Calculated properties

formula  symmetry  system  observed  theory  remark  result
YB  R-3m  (01-18) surface  -  r2SCAN+D4  -  vacuum work function 2.83 eV
YAgTe2  No. 113  -  -  r2SCAN+rVV10  without LO-TO splitting  highest Γ-point phonon frequency 165 cm^-1
CaBeO2  No. 152  -  -  DFT-r2SCAN  -  density 3.21 g/cm3; decomposition energy ΔEd (compound minus competing phases) 33 meV per atom; energy of cohesion 5.96 eV/atom
NaLiMgS2  No. 156  -  -  a thermal average over PBEsol's bands (fitted to HSE06's, with spin-orbit coupling)  -  conductivity effective mass of holes from the HSE06 band structure 1.960 mₑ
Nb4GeC2  No. 63  -  -  DFT-r2SCAN  -  shear modulus of elasticity 105 GPa; Young's modulus E 274 GPa
Ti3Co5  Cmmm  -  -  DFT-r2SCAN  -  total magnetic moment per atom 0.64 μB/atom
Tl4SiS4  Cc  -  Tl4SiS4 (phase not stated): band gap = 2.2 eV  DFT-HSE06  -  computed band-gap energy 2.67 eV
double perovskite Ba2InTaO6  -  -  -  DFT-HSE06  -  computed band-gap energy 5.94 eV